Simulation summary

Within DFT (r2SCAN), V substituting for Nb in Hf4NbC4 (I4/m) (1 in 4) (remark: doubtful) is found to have an electronic density of states near the Fermi level (within about 0.4 eV) of 0.353 states/eV per atom, a total magnetization of the cell of 1.607 Bohr magnetons and a largest local magnetic moment (spin contribution) of 1.548 Bohr magnetons.